Calculated properties

LAK on r²SCAN geometries gives an O atom (neighbours Ga at 1.92 Å (which has 4 O), Ga at 1.94 Å (4 O), Zn at 1.99 Å (5 O), In at 2.28 Å (6 O); 2.47 Å from the defect) at an O vacancy (charge +2; the missing O was bonded to 2 In and 1 Ga; nearest metals Ga at 2.4 Å, In at 2.5 Å, In at 2.5 Å, Ga at 3.0 Å and Zn at 3.1 Å) in amorphous InGaZnO4 (remark: such values missed their lab check; a learned potential made the glass) a ¹⁷O quadrupole coupling C_Q (eQV_zz/h) of -2.61 MHz and an asymmetry parameter of the nuclear quadrupole interaction of 0.86.